According to r2SCAN+rVV10, the etch step (*Si)2(*SiCl)Si• + CH3Cl(g) → (*Si)2(*SiCl)SiCl + CH3(g) (the dangling bond taking Cl from CH3Cl) on Si(100) 2×1 with both atoms of every dimer bearing one Cl (A = 1.18 nm² per surface cell) has a r(Si-Cl) at the TS, bond formed of 2.36 Å, a r(Cl-C) at the TS, bond broken of 2.03 Å and a lower bound on ν‡, the imaginary frequency at the saddle point of 331 cm^-1.